α-cristobalite SiO2(101) surface with 4.9 single silanol groups/nm², reaction In-O-H* + TiCl4 → In-O-TiCl3* + HCl (next cycle's ligand exchange; following O-H* + InMe3 → O-InMe2* + CH4 and then O-InMe2* + H2O → O-InMe(OH)* + CH4 and then O-InMe(OH)* + H2O → O-In(OH)2* + CH4; the grafted In is bonded to one O and one OH of the surface), simulation box cross-sectional area: 1.63 nm2
functional: r²SCAN+rVV10
remark: other bonds change too; the starting surface has a lower form
saddle-point distance R(H···Cl) of the bond formed in the reaction: 1.62 angstrom
saddle-point distance R(Ti···O) of the bond formed in the reaction: 1.83 angstrom
TS bond length of the scissile O-H bond: 1.15 angstrom
TS bond length of the scissile Ti-Cl bond: 3.15 angstrom
lower limit on ν_i of the TS imaginary mode: 200 1/cm